Calculated properties

| formula | system | theory | remark | initial-state O 1s binding energy relative to the average for oxygen in the defect-free film [eV] | initial-state oxygen 1s core-electron binding energy minus that of the same atom without the defect [eV] |
|---|---|---|---|---|---|
| amorphous In-Ga-Zn-O (In:Ga:Zn = 3:1:1) | O atom (bonded to 3 In and 1 Zn; 3.28 Å from the defect) at interstitial H (charge -1; as H on metal; nearest metals Zn at 1.6 Å, In at 1.9 Å, In at 2.3 Å, Zn at 3.0 Å and Zn at 3.5 Å) | r²SCAN | not checked against measurements; a learned potential made the glass; usually not the lowest form at this charge; without the cell's charged background, about 0.2 eV higher per unit of positive charge; with the core hole its sign may differ | -0.27 | -0.05 |
| amorphous In-Zn oxide (In:Zn = 2:1) | O atom (bonded to 2 In and 2 Zn; to 3 In and 2 Zn without the defect; 2.83 Å from the defect) at an O vacancy with one H 2.8 Å away (charge -1; as H on metal; the missing O was bonded to 3 In; the metals nearest to the vacant site are In at 1.4 Å, Zn at 2.0 Å, Zn at 2.4 Å, In at 2.5 Å and Zn at 3.2 Å) | r²SCAN | not checked against measurements; a learned potential made the glass; the structure isn't a minimum in HSE06; it may ionize in a larger cell; metals trap two of the electrons, and in HSE06 such forms are almost never as stable as charge +1; without the cell's charged background, about 0.2 eV higher per unit of positive charge; with the core hole its sign may differ | -0.07 | -0.29 |
| amorphous In-Ga oxide (In:Ga = 3:1) | O atom (bonded to 2 In and 1 Ga; 2.59 Å from the defect) at an O vacancy holding one H (charge +1; as H on metal; the missing O was bonded to 3 In and 1 Ga; nearest metals In at 2.0 Å, In at 2.4 Å, Ga at 2.5 Å, In at 2.6 Å and In at 2.8 Å) | r²SCAN | not checked against measurements; a learned potential made the glass; includes a lasting rearrangement of the glass; without the cell's charged background, about 0.2 eV higher per unit of positive charge; with the core hole its sign may differ | 0.26 | 0.56 |
| gallium zinc oxide (amorphous, 1 Ga per 2 Zn) | O atom (bonded to 1 Ga and 3 Zn; 2.54 Å from the defect) at an O vacancy (charge +2; the missing O was bonded to 1 Ga and 2 Zn; nearest metals Zn at 2.3 Å, Zn at 2.6 Å, Ga at 2.9 Å, Zn at 3.1 Å and Zn at 3.1 Å) | r²SCAN | not checked against measurements; a learned potential made the glass; without the cell's charged background, about 0.2 eV higher per unit of positive charge; with the core hole its sign may differ | 0.26 | 0.16 |